Simulation summary

Within DD-PBE0, a La atom occupying a Zr lattice site (La_Zr) in ZrGeO4 (I4_1/a) (1 in 4) is found to have a theoretical max. energy gap near E_F of 4.589 eV, a theoretical E_LUMO − E_HOMO of 0.958 eV, a total spin moment per cell of 1 Bohr magnetons and a highest spin magnetic moment among all atomic sites of 0.345 Bohr magnetons.
Within PBEsol, a neutral vacancy on the N sublattice (V_N) (next to 1 Nb and 5 Ti) in HfTi4NbN6 (Pm) (24-atom cell, from the pure elements) is found to have a defect formation enthalpy ΔH_f of 2.68 eV.
Within r2SCAN, a neutral vacancy on the Ru sublattice (V_Ru) (next to 4 Nb and 4 Ti) in Ti3TaNb2Ru6 (P-3m1) (36-atom cell) is found to have a mean outward relaxation of the nearest neighbours around the defect of -0.081 angstrom and a greatest distance moved by any host atom of 0.121 angstrom.
Within r²SCAN+SOC, the (11-20) surface plane of ZnMoN2 (P6_3mc) (5.8 Å film) is found to have a surface energy of 2.63 J/m².